Task: estimate the TASK result for a single oxygen vacancy near the interface between (100)-oriented orthorhombic Hf0.5Zr0.5O2 and the amorphous SiO2 beneath it (distance to interface 1 = 3.0 Å, in a-SiO2, Si coordination number 2) (remark: one site in one model; shallow levels aren't counted).
Answer: stable charge state with the Fermi level at the VBM of orthorhombic Hf0.5Zr0.5O2 2 e and equilibrium defect charge state for EF at the orthorhombic Hf0.5Zr0.5O2 CBM 0.00 e